Computed values

When Fe in an interstitial position in zinc-blende CdS is calculated with DD-RSH-CAM (remark: this charge state isn't settled), the nearest-neighbour distance dNN of Fe (neighbour: S), charge +3 is 2.32 Å and the nearest-neighbour distance dNN of Fe (neighbour: S), charge +2 is 2.43 Å.